Simulation summary

Within DFT-r2SCAN, the Al3Te5(100) surface (Pmma) is found to have a surface energy of 0.13 J/m².
Be2N8Si5 (P-42m) was studied in DFT-r2SCAN, where its bulk modulus equals 232 GPa.
Within derived from AMSET without the carriers' screening of phonons (r2SCAN's bands fitted to HSE06's, with spin-orbit coupling), and from the phonons' Boltzmann equation (r2SCAN+rVV10), Bi3Li5MgSr (R3m) (temperature: 300) is found to have a peak figure of merit with electrons at 600 K for the lattice scaled from 300 K of 1.10.
Within DFT-r2SCAN, LiNd2O3 (Pmmn) is found to have a volume of 14.6 Å³ per atom.
Within Meep, on r2SCAN with the gap of HSE06, Dy2Ge6Se9 (R-3m) is found to have a wire-grid extinction ratio at 365 nm of 34.4 dB and a wire-grid transmittance at 365 nm of 67 %.
GeO16Sn7 (Immm) was studied in DFT-r2SCAN, where its formation energy equals -1.84 eV per atom.
Within Boltzmann equation in the hybrid HSE06, NbO8V3 (Cm) (temperature: 300) (remark: without scattering by spins) is found to have a mean lattice thermal conductivity at 300 K by the Boltzmann equation in HSE06 of 6.81 W/(m K), a lattice thermal conductivity in its worst direction at 300 K by the Boltzmann equation in HSE06 of 5.01 W/(m K) and a ratio of the best direction's lattice thermal conductivity to the worst's at 300 K by the Boltzmann equation in HSE06 of 1.90.
AlCaSi4 (R-3m) was studied in DFT-r2SCAN, where its formation energy equals -0.20 eV per atom.
Ta3Tc (P4/mmm) was studied in DFT-r2SCAN, where its shear modulus equals 106 GPa and its Young's modulus equals 276 GPa.
Within Boltzmann equation in r2SCAN, Pt2SSe (P-4m2) (temperature: 300) is found to have a mean lattice thermal conductivity at 300 K by the Boltzmann equation in r2SCAN of 48.20 W/(m K), a lattice thermal conductivity in its worst direction at 300 K by the Boltzmann equation in r2SCAN of 43.71 W/(m K), a ratio of the best direction's lattice thermal conductivity to the worst's at 300 K by the Boltzmann equation in r2SCAN of 1.15, a mean width of the phonons, as a share of their frequency, in r2SCAN at 300 K of 0.3 % and a share of the lattice thermal conductivity that is tunnelling between modes at 300 K by the Boltzmann equation in r2SCAN of 0.05 %.
Cu3Na6O12SnTi2 (C2/m) was studied in r2SCAN+U (remark: the magnetic order is undecided), where its net magnetic moment equals 0.12 μB per atom.
Within r2SCAN+U, Mn3O4Zn (I-42m) is found to have a formation energy of -1.89 eV per atom.